the aqueous cleavage of the Si-O bond of SiF3-OSi(OH)F2 (a cluster model of SiO2) by water, 3 further explicit waters, in pure water, associative path / ωB97M-V/C-PCM//B3LYP-D4 (remark: this method missed its lab check) / Gibbs energy of the product complex relative to the separated reactants (25 °C): 5.4 kJ/mol
fluorinated wurtzite ZnO(0001), with 5.6 bridging F per nm², recoil ejection of O from the surface, individual trajectory of oxygen recoiling perpendicularly outward from 1.69 Å below the slab's highest atom, initial kinetic energy 8.959 eV, 4 O–Zn bonds to the surface, 0 K, 1.08 nm² cell / r2SCAN molecular dynamics / force pulling the O back (at 5.26 fs): 1.94 eV/Å / force pulling the O back (at 10.82 fs): 2.87 eV/Å / force pulling the O back (at 15.9 fs): 4.00 eV/Å / force pulling the O back (at 23.02 fs): 3.75 eV/Å / force pulling the O back (at 32.09 fs): 2.48 eV/Å / force pulling the O back (at 43.14 fs): 1.17 eV/Å
H diffusion along the Σ11 (113)[1-10] symmetric tilt grain boundary in fcc Ir / RPBE (remark: the same calculation in r2SCAN missed its lab check) / activation energy including any defect formation (along [1-10]): 0.15 eV / activation energy including any defect formation (along [33-2]): 0.54 eV / activation energy in the easiest direction minus the bulk's: -0.16 eV / activation energy in the easiest direction minus the bulk's, plus the segregation energy: -0.55 eV
hydroxylated monoclinic HfO2(-111) with terminal and bridging OH densities of 2.3 and 2.3 nm⁻² respectively, band of the O-H stretch of OH bonded to Hf (one mode per cell) at the reacting site before the step O-H* + AlEt3 → O-AlEt2* + C2H6, 1.3 nm² surface cell / GGA-PBEsol (remark: not checked against measurements) / infrared intensity (per cell, field normal to the surface): 10 km/mol
rearranged fluorinated hex-La2O3(0001) with F, F-substituted at 3.3 O per nm² (2 F per O), 1.20 nm² supercell / RPBE//r2SCAN+rVV10 (remark: a rebuilt layer, which a real surface needn't reach; the slab may be too thin) / shift of the vacuum level from the unmodified surface (against the potential deep in the slab): 0.34 eV
bare GaAs(110), O atom (bonded to O, and to 2 Ga of the surface) of intact adsorbed O2, coverage 0.74 per nm² / r2SCAN on r2SCAN+rVV10 geometries (remark: a bond of the surface opens) / Bader charge of O (ground state): -0.74 e
sinoite (Si2N2O), Al incorporated on the Si sublattice paired with Al incorporated on the Si sublattice, charge 0, spin 1, about C1 symmetry, nucleus: Al with 1 O at 1.70 Å and 3 N at 1.81 to 1.87 Å, part of the defect, 1.87 Å from the atom with the most spin / DD-PBE0 on HSE06 geometries / quadrupole coupling eQVzz/h of ²⁷Al: 6.79 MHz / net spin on the atom (in its Voronoi cell): -0.003 electrons
splitting of Zr(OH)2F-OZr(OH)3 (ZrO2 model cluster) at the Zr–O bond by H2O2 (its O–O bond remaining unbroken) under aqueous conditions, 3 extra explicit H2O, [etchant] = 1 M, incoming ligand coordinates to the metal first / ωB97M-V/C-PCM//B3LYP-D4 (remark: this method missed its lab check; includes the metal's uptake of water; the metal may hold too few waters; forms with a further bridge, which can be much lower, were left out) / Gibbs energy of the fourth transition state relative to the separated reactants (2 H transfers, 25 °C): -91.1 kJ/mol / Gibbs energy of the fourth intermediate relative to the separated reactants (with the bond whole and a new group other than water on the metal, 25 °C): -154.9 kJ/mol / Gibbs energy of the fifth transition state relative to the separated reactants (Zr-O breaks, 25 °C): -93.3 kJ/mol / Gibbs energy of the product complex relative to the separated reactants (25 °C): -114.7 kJ/mol